| Compound | Symmetry | Theory | Spin-spiral wave vector magnitude q from the generalized Bloch theorem [° per nm] |
|---|---|---|---|
| spinel nickel germanate | - | LDA+U | 367 |
| Fe2LiNbO6 | Pbcn, #60 | LDA+U | 154 |
| BCrMnO4 | Pnma, #62 | LDA+U | 0 |
| V3(PO4)2 | Cmce | LDA+U | 274 |
| Mn3O5Y | R3m, #160 | LDA+U | 363 |
| Ba4Ir2O12Ti | R-3m, #166 | LDA+U | 187 |
| AlIrMn2PtSi | P21/m, #11 | LDA | 0 |
| beta-manganese dioxide | P42/mnm, #136 | LDA+U | 307 |
| Cr6Cu7GaO14 | R-3, #148 | LDA | 320 |